PBEsol on HSE06 geometries run on wurtzite GaN, gallium–nitrogen divacancy (VGa–VN), charge +3, spin 3/2, about Cs symmetry, nucleus: Ga with 4 N at 1.94 to 1.95 Å, 3.51 Å from the atom with the most spin, mean of 2 alike (remark: a state with opposed spins is lower; the ground state is unsure; the sign means little, as η is near 1) finished: ⁶⁹Ga nuclear quadrupole coupling eQV_zz/h = 1.76 MHz